Simulation summary

compound  case  functional  remark  result
non-crystalline Si3N4 with 4.3 surface NH2 and 4.3 surface NH per square nanometer  reaction [C2H2N3]* + HfCp(NMe2)3 → NMe2* + [C2H2N3]Hf(C5H5)(NMe2)2 (HfCp(NMe2)3 = (cyclopentadienyl)tris(dimethylamido)hafnium) at a full inhibitor layer of 1,2,4-triazole (bound by triazole + NH2* → C2H2N3* + NH3; 3.4 per nm²), less one molecule per cell,, at a gas pressure of 10 Pa, in a 1.16 nm² simulation cell  transition-state theory on r2SCAN+rVV10  not checked against measurements; a lower path may exist; its edge-sharing tetrahedra may be unusually reactive; one patch of a glass that a learned potential made; the slab has a lower form; with estimated vibrations  log10 of the site-normalised net rate (s⁻¹) at 150 °C, parallel reactions not considered -20.3; log10 of the site-normalised net rate (s⁻¹) at 250 °C, parallel reactions not considered -17.5; log10 of the site-normalised net rate (s⁻¹) at 350 °C, parallel reactions not considered -15.6
neutral Ar atom interacting with a neutral Sr atom in vacuum  ΔE = E_pair − ΣE_atom, lowest electronic state identified  scalar-relativistic PBE0  not checked against measurements  interatomic potential energy U(r) at r = 0.25 Å 7536.6 eV; interatomic potential energy U(r) at r = 0.3 Å 4931.6 eV; interatomic potential energy U(r) at r = 0.35 Å 3425.2 eV; interatomic potential energy U(r) at r = 0.4 Å 2469.3 eV; interatomic potential energy U(r) at r = 0.45 Å 1762.5 eV; interatomic potential energy U(r) at r = 0.5 Å 1283.7 eV
TaF2* → TaF* + F* on the N-terminated ε-TaN(10-11) surface  -  rev-vdW-DF2  this method missed its lab check  Ea from the adsorbed reactant 0.66 eV
pristine rutile TiO2(110) after substitution of 2 Br for each of 5.2 O/nm²  removal of one surface atom as TiBr4(g), cell area 1.15 nm²  RPBE//r2SCAN+rVV10  not checked against measurements; a rebuilt layer, which a real surface needn't reach; an upper bound; sensitive to the slab's thickness  removal energy at the easiest site found, with any ligands taken from the surface -1.07 eV
surface reaction MoO2(CH3)I(ads) + H(ads) → MoO2I(ads) + CH4(ads) on Mo(321)  -  harmonic transition-state theory on rev-vdW-DF2  this method missed its lab check on barriers; only an estimate, as no saddle converged  lg(kf/s⁻¹) at 200 °C, site-normalised, unit coverages -1.5; lg(kf/s⁻¹) at 300 °C, site-normalised, unit coverages 1.2; lg(kf/s⁻¹) at 400 °C, site-normalised, unit coverages 3.0; base-10 logarithm of the per-site reverse rate constant in s⁻¹ at 300 °C and unit coverages 5.8
transition state of the gas-phase protolysis Ru(EtCp)(dmpd) + N2H4 → Ru(NH2NH)(EtCp) + Hdmpd  singlet path; Hdmpd: 2,4-dimethyl-1,3-pentadiene, dmpd: 2,4-dimethylpentadienyl  ωB97X-D3(BJ)  -  forming H–C bond length 1.29 angstrom; Mayer's bond order for the nascent hydrogen-carbon bond 0.67
t-HfO2:Al (P42/nmc) with 18.8% Al on the cation sublattice and 4.69% charge-compensating V_O on the O sublattice  relaxed lattice parameters and positions (zero stress), one Hf26Al6O61 SQS, no configurational averaging  DFT-PBEsol  the same calculation in r2SCAN+rVV10 missed its lab check; the polar phase is strongly distorted; the tetragonal cell is distorted, and is tetragonal only on average  E − E_Pca2_1 -73.3 meV per formula unit
wz-AlN with a cation-site Gd concentration of 8.33%  (0001) film, εxx = εyy = -2%, single SQS cell (Al44Gd4N48)  DFT-PBEsol  not checked against measurements  static dielectric constant in the c-plane, strain-clamped 8.86; static dielectric tensor component ε33 at fixed strain 10.51
neutral Ge atom interacting with a neutral Rh atom in vacuum  ΔE = E_pair − ΣE_atom, lowest electronic state identified  scalar-relativistic Hartree-Fock  not checked against measurements  interatomic potential energy U(r) at r = 0.3 Å 9008.7 eV; interatomic potential energy U(r) at r = 0.35 Å 6017.9 eV; interatomic potential energy U(r) at r = 0.4 Å 4189.6 eV; interatomic potential energy U(r) at r = 0.45 Å 3034.9 eV; interatomic potential energy U(r) at r = 0.5 Å 2175.9 eV; interatomic potential energy U(r) at r = 0.6 Å 1146.2 eV
polar Pca2₁ phase of ZrO2 with 6.25 cat.% Si  zero stress, single Zr30Si2O64 SQS cell, homogeneous polarization switching with polar and spacer layers interchanged  r2SCAN+rVV10  -  mean anion displacement relative to the cations 0.430 angstrom; anion effective charge Z_eff averaged over its displacement -1.95 e
bare tungsten(110)  reaction HfCl4 → HfCl3* + Cl* at a full inhibitor layer of acetylacetone (enol) (bound by Hacac → C5H7O2* + ½ H2; 2.7 per nm²), at a gas pressure of 10 Pa, in a 1.48 nm² simulation cell  transition-state theory on rev-vdW-DF2//r2SCAN+rVV10  not checked against measurements; from a constrained structure, not a true saddle; the product can fall back, so it assumes a further step that takes 1 s; the top may be a constrained point on the way into the layer; with estimated vibrations  log10 of the site-normalised net rate (s⁻¹) at 150 °C, parallel reactions not considered -14.4; log10 of the site-normalised net rate (s⁻¹) at 250 °C, parallel reactions not considered -14.4; log10 of the site-normalised net rate (s⁻¹) at 350 °C, parallel reactions not considered -14.3
reactant complex of the gas-phase oxidative addition Ir(C2H4)Cp + NH3 → IrH(C2H4)(NH2)Cp  singlet state  PW6B95-D3(BJ)//ωB97X-D3(BJ)  not checked against measurements  enthalpy minus the summed enthalpies of the isolated reactants, all at 298 K -111.9 kJ mol⁻¹
In-Ga-Zn oxide (amorphous, 10:1:1 metal atomic ratio)  O atom (bonded to 2 In and 1 Ga; 3.19 Å from the defect) at an O vacancy (charge 0; the missing O was bonded to 3 In; nearest metals In at 1.4 Å, In at 2.1 Å, In at 2.2 Å, In at 3.2 Å and In at 3.6 Å)  DFT-r2SCAN  not checked against measurements; a learned potential made the glass; with the core hole its sign may differ  ΔEB(O 1s, initial state) with respect to the pristine-film O average -0.07 eV; ΔEB(O 1s, initial state) with respect to the same site in the defect-free cell 0.03 eV
polar Pca2₁ Hf0.5Zr0.5O2 containing Sc on 6.25% of cation sites together with compensating O-site vacancies on 1.56% of O sites  0% biaxial strain relative to the polar phase's (111) plane, lowest-energy orientation for this phase, one Hf15Zr15Sc2O63 SQS cell  r2SCAN+rVV10  -  mean atomic charge of Sc from Bader analysis 2.12 e; mean atomic charge of Hf from Bader analysis 2.73 e; mean atomic charge of Zr from Bader analysis 2.69 e; mean atomic charge of O from Bader analysis -1.36 e
amorphous Ga-Zn oxide (Ga:Zn = 1:2)  Zn atom (neighbours O at 1.94, 1.95, 1.98 and 2.04 Å; nearest metal Zn at 2.76 Å; 2.41 Å from the defect) at interstitial H (charge 0; as H on metal; nearest metals Zn at 1.8 Å, Zn at 2.3 Å, Zn at 2.4 Å, Ga at 2.7 Å and Ga at 2.8 Å)  DFT-r2SCAN  a learned potential made the glass; the structure isn't a minimum in HSE06; this form is never the stable one in HSE06  s-projected atomic spin population (PAW sphere) -0.002 electrons; spin-up minus spin-down p occupancy of the atom's PAW sphere -0.002 electrons; nd↑ − nd↓ in the atom's PAW sphere 0.007 electrons
aqueous C4H4O5²⁻ ion  singlet, protonated at alcohol O; ligand, in any protonation state: L-malate  B3LYP-D4/C-PCM with 12 explicit outer waters  -  mean H-bond count with outer waters (solute as donor) 0.0; mean number of H-bonds accepted by the solute from the outer waters 8.7